First-principles data

TiRuNiAl [P4mm]
functional: PET-OMAD-S (machine-learned potential)
volume: 13 Å³/atom